We ran r2SCAN+rVV10 on the (100) facet of NiZnSn<sub>8</sub> (C222) (film thickness 12.9 Å) (remark: doubtful: it includes the strain energy of another functional's geometry) and found that its surface energy per unit area is 0.72 J m⁻². When the (100) surface of beta-Ga2O3 (C2/m) (17.9 Å film) is calculated with optB86b-vdW (remark: doubtful: it includes the strain energy of another functional's geometry), the surface energy per unit area is 0.77 J m⁻². When the (100) facet of LuInO<sub>3</sub> (C2/m) (film thickness 17.5 Å) is calculated with MACE-MPA-0 (machine-learned potential), the surface energy per unit area is 0.96 J m⁻². When the (100) facet of W<sub>2</sub>Mo (C2/m) (film thickness 4.8 Å) is calculated with PET-OMat-S (machine-learned potential), the surface energy per unit area is 3.55 J m⁻².